At the r²SCAN+rVV10 level, one O guest atom on a free-standing graphene sheet with a one-ring, six-atom pore whose 6 pore-edge carbons each hold one F (where it lands) shows a harmonic frequency of the adsorbate's highest mode (frozen substrate) of 754 cm^-1, a harmonic wavenumber ν̃ of the 2nd highest guest mode (rigid membrane) of 488 cm^-1 and a 3rd highest harmonic vibrational frequency of the guest (sheet fixed) of 407 cm^-1. At the r²SCAN+rVV10 level, one Cl atom on free-standing monolayer 1H-WS2 with two S vacancies, one in each face and as close as they can be (at the transition state for passing through) (remark: bonds of the sheet break open; within the noise) shows a 3rd highest harmonic vibrational frequency of the guest (sheet fixed) of 24 cm^-1. At the r²SCAN+rVV10 level, a single F atom on freestanding graphene with a pore formed by removing one C₆ ring and replacing the 6 edge atoms with N (where it lands) shows a harmonic frequency of the adsorbate's highest mode (frozen substrate) of 526 cm^-1, a harmonic wavenumber ν̃ of the 2nd highest guest mode (rigid membrane) of 255 cm^-1 and a 3rd highest harmonic vibrational frequency of the guest (sheet fixed) of 248 cm^-1. At the r²SCAN+rVV10 level, one S atom on free-standing monolayer 1H-WSe2 with one Se vacancy in the upper face (where it lands from above) shows a harmonic frequency of the adsorbate's highest mode (frozen substrate) of 366 cm^-1, a harmonic wavenumber ν̃ of the 2nd highest guest mode (rigid membrane) of 331 cm^-1 and a 3rd highest harmonic vibrational frequency of the guest (sheet fixed) of 326 cm^-1.